DFT results

TlV3O6(SeO3)2 (P63), for T = 600 K by r2SCAN+rVV10 -> a-axis lattice thermal conductivity of a single 100 nm grain 1.1 W m⁻¹ K⁻¹, grain-interior phonon thermal conductivity parallel to b at 100 nm grain size 1.1 W m⁻¹ K⁻¹, grain-interior phonon thermal conductivity parallel to c at 100 nm grain size 0.49 W m⁻¹ K⁻¹
CaCo2As2 (I4/mmm) by DFT (r2SCAN) -> root mean square atomic displacement (Ca, ∥ c, 298 K) 0.092 angstrom, rms displacement of Ca perpendicular to c at 298 K 0.087 angstrom, root mean square atomic displacement (Co, ∥ c, 298 K) 0.089 angstrom, rms displacement of Co perpendicular to c at 298 K 0.074 angstrom, root mean square atomic displacement (As, ∥ c, 298 K) 0.082 angstrom, rms displacement of As perpendicular to c at 298 K 0.072 angstrom
norbergite-type Fe3BO6, for T = 300 K by r2SCAN+U -> size of cubic forces relative to harmonic forces in per cent for classical thermal motion 13, 4ph percentage of the scattering rate of heat-carrying modes 5, tunnelling contribution as a percentage of thermal conductivity 8
yttrium tantalate (P21/c), hole transport by r2SCAN+SOC -> maximum PF/τ at 300 K 14 ×10¹⁰ W/(m K² s), maximum PF/τ at 600 K 23 ×10¹⁰ W/(m K² s), maximum PF/τ at 900 K 24 ×10¹⁰ W/(m K² s)
ordered SrSe0.5S0.5 (R-3m) by r2SCAN+rVV10 -> V/N 28.8 Å³/atom
SmCrTeO6 (P-31c), for T = 300 K by r2SCAN+U -> phononic part of the thermal conductivity 9.1 W m⁻¹ K⁻¹, phonon thermal conductivity of the isotopically pure crystal 9.3 W m⁻¹ K⁻¹, lattice thermal conductivity at a grain size of 100 nm 6.2 W m⁻¹ K⁻¹, lattice component of thermal diffusivity 3.8 mm²/s, volumetric heat capacity at constant volume 2.39 MJ/(m³ K), specific-heat-weighted anharmonic phonon linewidth in percent of frequency 0.87
SnICl (Pnma), free carriers (electrons) by r2SCAN+SOC -> thermoelectric power (TEP) at 600 K with doping of 1e+18 per cubic centimetre -616 uV/K, thermoelectric power (TEP) at 600 K with doping of 1e+19 per cubic centimetre -419 uV/K, thermoelectric power (TEP) at 600 K with doping of 1e+20 per cubic centimetre -228 uV/K, thermoelectric power (TEP) at 600 K with doping of 1e+21 per cubic centimetre -85 uV/K
AgBS2 (P21) by DFT (r2SCAN) (remark: signs depend on the cell's orientation) -> piezoelectric constant e14 -0.09 C/m², piezoelectric constant e16 -0.25 C/m², piezoelectric constant e21 -0.33 C/m², piezoelectric constant e22 -0.11 C/m², piezoelectric constant e23 -0.26 C/m², piezoelectric constant e25 0.04 C/m²
Bi2ZnO4 (C2/m), hole transport by HSE06+SOC -> thermoelectric power (TEP) at 300 K with doping of 1e+18 per cubic centimetre 548 uV/K, thermoelectric power (TEP) at 300 K with doping of 1e+19 per cubic centimetre 350 uV/K, thermoelectric power (TEP) at 300 K with doping of 1e+20 per cubic centimetre 164 uV/K, thermoelectric power (TEP) at 300 K with doping of 1e+21 per cubic centimetre 57 uV/K
AgMg2InS4 (I-42m) by DFT (r2SCAN) -> vibrational free energy F_vib at T = 50 K 38 meV per atom, vibrational free energy F_vib at T = 100 K 34 meV per atom, vibrational free energy F_vib at T = 200 K 16 meV per atom, vibrational free energy F_vib at T = 298 K -11 meV per atom, vibrational free energy F_vib at T = 600 K -138 meV per atom, vibrational free energy F_vib at T = 1000 K -364 meV per atom
KMoSbO5 (P21/c) by DFT (r2SCAN) -> vibrational free energy F_vib at T = 50 K 61 meV per atom, vibrational free energy F_vib at T = 100 K 58 meV per atom, vibrational free energy F_vib at T = 200 K 43 meV per atom, vibrational free energy F_vib at T = 298 K 20 meV per atom, vibrational free energy F_vib at T = 600 K -87 meV per atom, vibrational free energy F_vib at T = 1000 K -285 meV per atom
ordered W0.25Mo0.75TeS (P-6m2) by r2SCAN+rVV10 -> average frequency weighted by the W partial VDOS 155 cm-1, average frequency weighted by the Mo partial VDOS 215 cm-1, average frequency weighted by the Te partial VDOS 145 cm-1, average frequency weighted by the S partial VDOS 303 cm-1
Zn2Si2SbAs3 (C2), electrons by HSE06+SOC -> thermoelectric power (TEP) at 300 K with doping of 1e+18 per cubic centimetre -275 uV/K, thermoelectric power (TEP) at 300 K with doping of 1e+19 per cubic centimetre -123 uV/K, thermoelectric power (TEP) at 300 K with doping of 1e+20 per cubic centimetre -90 uV/K, thermoelectric power (TEP) at 300 K with doping of 1e+21 per cubic centimetre -42 uV/K
PrSbO4 (P21/c) by DFT (r2SCAN) -> highest infrared-active longitudinal optical mode frequency 773 cm-1
Rb2PbCr2O8 (R-3m) by DFT (r2SCAN) -> E_form -1.98 eV per atom
LaMg2H7 (P41212) by DFT (r2SCAN) (remark: signs depend on the cell's orientation) -> linear EO (Pockels) coefficient r41 0.27 pm/V